When (2,4-dimethylpentadienyl)(ethylcyclopentadienyl)ruthenium adsorbed on a full inhibitor layer of bis(dimethylamino)dimethylsilane (bound by SiMe2(NMe2)2 → SiC6H17N2* + ½ H2; 1.9 per nm²), less one molecule per cell, on bare Ru(0001) (1.57 nm² cell, gas at 10 Pa) is calculated with transition-state theory on r2SCAN+rVV10 (remark: not checked against measurements; with estimated vibrations), the base-10 logarithm of the equilibrium fractional coverage of the intact adsorbate at 250 °C, without reactions is -2.5.
When C diffusing interstitially in Ti (P6$_{3}$/mmc) (in the slowest direction, along [001]) is calculated with r2SCAN+rVV10 + harmonic transition-state theory on rescaled r2SCAN geometries and vibrations (remark: the same calculation in r2SCAN missed its lab check on diffusivities), the log10 of the diffusion coefficient in m²/s at 100 °C is -34.6, the log10 of the diffusion coefficient in m²/s at 400 °C is -21.8, the log10 of the diffusion coefficient in m²/s at 800 °C is -15.8, the diffusion E$_{a}$ (local Arrhenius slope, 400 °C) is 2.13 eV and the log₁₀[D₀/(m² s⁻¹)] at 400 °C is -5.8.
We ran scalar-relativistic ωB97M-V on an isolated neutral Ga–Tl atom pair (lowest electronic state found, classical scattering by the repulsive part of the potential, by centre-of-mass energy) (remark: not checked against measurements) and found that its momentum transfer cross-section σ$_{mt}$ at a collision energy of 100 eV is 4.84 Å², its momentum transfer cross-section σ$_{mt}$ at a collision energy of 300 eV is 3.16 Å², its momentum transfer cross-section σ$_{mt}$ at a collision energy of 1000 eV is 1.77 Å² and its momentum transfer cross-section σ$_{mt}$ at a collision energy of 3000 eV is 0.981 Å².
When the (109)[010] symmetric tilt grain boundary in WSi$_{2}$ with the C11b structure is calculated with RPBE (remark: not checked against measurements), the E$_{GB}$ is 1.859 J/m².
We ran r2SCAN+rVV10 on monoclinic P21/c Hf$_{0.5}$Zr$_{0.5}$O$_{2}$ doped with 6.25% Sn on the cation sites (stress-free, one quasi-random Hf15Zr15Sn2O64 cell) (remark: not checked against measurements) and found that its average high-frequency dielectric constant ε$_{∞}$ is 4.72.
We ran r2SCAN+rVV10 on the reaction O-H* + Hf(MeCp)2Me(OMe) → O-Hf(MeCp)2(OMe)* + CH4 (Hf(MeCp)2Me(OMe) = methoxo(methyl)bis(methylcyclopentadienyl)hafnium) at a full inhibitor layer of bis(dimethylamino)dimethylsilane (bound by SiMe2(NMe2)2 + H* → SiC4H12N* + C2H7N; 1.7 per nm²), less one molecule per cell, on amorphous HfO2 with 6.7 OH per nm² (1.19 nm² cell) (remark: not checked against measurements; a spectator ligand has slipped on or left its metal; one patch of a glass that a learned potential made) and found that its ΔE‡ relative to the separated reactants is 0.28 eV, its energy barrier with respect to the adsorbed state is 1.68 eV, its change in transition-state energy on inhibition, inhibited minus uninhibited, most favourable site on each surface is 0.90 eV, its reaction energy to the adsorbed products, relative to the separated reactants is -2.05 eV and its E(separated products) − E(separated reactants) is -1.82 eV.
When the reaction Si-CH3 + H2 → Si-H + CH4 of one molecule with one Si-CH3 bond in methylated silica glass (SiCOH) with three Si atoms for every two methyl groups (simulation cell Si$_{27}$C$_{18}$O$_{45}$H$_{54}$) (at one 1.84 Å bond picked for a low transition state, with the attacked Si bonded to 3 O and 1 C, and the leaving C to 3 H and 1 Si at angles of 110°, 111° and 112° to the bond) is calculated with rev-vdW-DF2 on r2SCAN+rVV10 geometries (remark: barely checked against measurements; the glass is a bond-switching model; other bonds change too; probably about 0.2 eV too low, to judge by coupled cluster on molecules), the transition-state energy relative to the gas-phase molecule and pristine glass is 2.88 eV and the activation energy E$_{a}$ from the lowest-energy pre-reaction state at the bond is 2.99 eV.
When Fd-3m Si_(1−x)As_x with x = 1.56% (7.7×10²⁰ substitutional As atoms per cm³) (periodic array of neutral dopants, at the undoped r2SCAN lattice, no spin-orbit coupling) is calculated with LAK on r2SCAN geometries (remark: not checked against measurements), the VBM shift upon doping, with host-core alignment is -0.054 eV, the unfolded weight at the valence band edge E$_{v}$ is 99 %, the fraction of the valence band edge state on arsenic is 1.5 %, the conduction-band shift ΔE$_{c}$ relative to the undoped crystal, aligned at the host cores is -0.070 eV, the CBM spectral weight is 93 % and the fraction of the conduction band edge state on arsenic is 4.5 %.
We ran r2SCAN+rVV10 on the reaction O-H* + SiH(NMe2)3 → O-Si(NMe2)3* + H2 (first ligand exchange) on amorphous SiO$_{2}$ with 4.1 × 10¹⁴ OH groups/cm² (1.45 nm² cell) (remark: one patch of a glass that a learned potential made) and found that its vibrational zero-point contribution to the energy barrier from the adsorbed state is -0.12 eV, its zero-point correction to E$_{TS}$ − E(separated reactants) is -0.11 eV, its ΔZPE of adsorption prior to reaction is 0.01 eV and its zero-point vibrational energy (ZPVE) correction to the energy of reaction, from separated reactants to separated products is -0.23 eV.
We ran r2SCAN on wurtzite GaN with Be on 12.5% of the cation sites and Hf on 12.5% of the cation sites (stress-free, one quasi-random Ga36Be6Hf6N48 cell) (remark: not checked against measurements) and found that its v$_{L}$ along c at constant D is 6.92 km s⁻¹.
When BF3 adsorbed on bare Cu(111) (coverage 1.14 per nm², intact) is calculated with r2SCAN+rVV10, the E$_{def}$(surface) is 0.00 eV, the adsorbate strain energy (distortion/interaction analysis) is 0.01 eV, the adsorbate-surface interaction energy E$_{int}$ at the adsorbed geometry is -0.29 eV, the E$_{ads}$,nl (nonlocal dispersion part of the adsorption energy) is -0.17 eV, the ΔE$_{ZPE}$ on adsorption is 0.00 eV and the largest harmonic wavenumber of the adsorbed species is 1429 cm^-1.
When gaseous SiHF2Cl (name: chlorodifluorosilane) is calculated with binary-encounter-Bethe (BEB) theory on Hartree-Fock orbitals with an ωB97M-V threshold (remark: not checked against measurements), the electron energy at which the ionization cross section peaks is 90 eV.
We ran r2SCAN+rVV10 on the reaction O-H* + butanal → O-(butanal·H)* on amorphous TiO$_{2}$ with 4.1×10¹⁴ OH/cm² (1.46 nm² cell) (remark: one patch of a glass that a learned potential made) and found that its d$_{TS}$(H–O) of the bond formed in the reaction is 1.28 angstrom, its d$_{TS}$(C–O) of the bond formed in the reaction is 1.46 angstrom, its d$_{TS}$(O–H) of the bond cleaved in the reaction is 1.15 angstrom, its lower bound on the imaginary frequency of the transition state is 726 cm^-1 and its zero-point energy of the transition state less that of the separated reactants is 0.00 eV.
When a stack of orthorhombic Hf0.5Zr0.5O2(100) on amorphous SiO2 (interface 2) is calculated with HSE06 (remark: one small model of the interface; this method missed its lab check), the valence band offset (VBM of orthorhombic Hf0.5Zr0.5O2 less that of amorphous SiO2) is 0.45 eV and the conduction band offset (CBM of amorphous SiO2 less that of orthorhombic Hf0.5Zr0.5O2) is 1.45 eV.
When the Σ5 (310)[001] symmetric tilt coincidence-site-lattice boundary in CsCl-type RhAl with Al occupying the Rh site (substituting for Rh 2.1 Å from the boundary plane, one antisite atom per 0.84 nm²) is calculated with r2SCAN (remark: not checked against measurements), the E$_{seg}$ relative to a substitutional site in bulk RhAl (negative if bound) is -0.78 eV.
When an O atom (bonded to 1 Ga and 3 Zn; 2.83 Å from the defect) at interstitial H (charge -1; as H on metal; nearest metals Zn at 1.6 Å, Zn at 1.6 Å, In at 2.7 Å, Zn at 3.1 Å and Zn at 3.2 Å) in a-In–Ga–Zn–O with cation ratio In:Ga:Zn = 1:3:6 is calculated with HSE06 on r2SCAN geometries (remark: such values missed their lab check; a learned potential made the glass; usually not the lowest form at this charge; includes a lasting rearrangement of the glass), the ¹⁷O quadrupole coupling constant (C_Q) is -0.79 MHz.